* hydroxylated anatase TiO2(001) at a terminal OH coverage of 4.7 nm⁻², surface Ti atom (bonded to 5 O, and to N of the adsorbate; 1.5 Å below the adsorbate-free surface's top heavy atom; one of 2 alike) beside the adsorbed product of the step O-H* + Zr(NMe2)4 → O-Zr(NMe2)3* + HNMe2, coverage 0.78 × 10¹⁴ cm⁻²: r2SCAN on r2SCAN+rVV10 geometries (remark: the real surface's full reconstruction is left out; the product may have lower forms; less sure, as electrons probably drifted into a level that the hole pulls down) Ti Bader charge (core-hole state, incl. hole charge) 2.07 e